We ran vdW-DF-cx on Au4In5Sn3 in R3m (remark: doubtful: it includes the strain energy of another functional's geometry) and found that its heat of formation is -0.19 eV atom⁻¹.
We ran WC on orthorhombic lanthanum yttrium lutetium oxide LaYLu₂O₆ in Pmn2₁ (remark: doubtful: it includes the strain energy of another functional's geometry) and found that its heat of formation is -3.65 eV atom⁻¹.
When the (11-20) surface of KCdBiCl6 in P312 (13.8 Å film) is calculated with HSE12s (remark: doubtful: it includes the strain energy of another functional's geometry), the surface formation energy is 0.17 J/m^2.
We ran r2SCAN on Pb_Ni in delta-Al₃Ni₂ (1/12 substitution) and found that its density of states within about 0.4 eV of the Fermi energy is 0.212 states/eV per atom.
When As_N (4-fold site) in monoclinic Hf2 N2 O1 in P2₁/m (1/16 substitution) is calculated with HSE06, the calculated widest gap in the density of states around EF is 2.134 eV and the calculated energy gap between occupied and unoccupied states is 2.134 eV.
We ran r2SCAN on the (010) surface plane of monoclinic scandium hafnium niobium nitride Sc₃Hf₂NbN₆ in C2/m (9.4 Å thick layer) and found that its work function is 2.89 eV.
We ran AM05 on the (110) surface plane of cubic Ti-In compound Ti₃In in Fm3̄m (6.9 Å thick layer) (remark: doubtful: it includes the strain energy of another functional's geometry) and found that its surface formation energy is 1.86 J/m^2.
We ran HSE06 on Zn_Co× in rhombohedral Sc-Co-Zn-Ga compound Sc₄CoZnGa₂ in R3̄m (vs. pure elements, 32 atoms/cell) (remark: doubtful: it includes the strain energy of another functional's geometry) and found that its defect formation energy is 0.51 eV.